Simulation summary

Formula	Space group	measured	Functional	Highest spin moment in any atom-centred sphere [μB]
Y5Ru2O12	C2/m, monoclinic	-	r2SCAN meta-GGA	1.34
Tl2CrCl3F	Cmmm	-	r²SCAN+U+rVV10	3.04
SrCrO3	I4/mcm, tetragonal	SrCrO3 (tetragonal perovskite, P4/mmm): ordered moment 0.8 μB (for Cr, minority tetragonal phase)	r²SCAN+U	1.62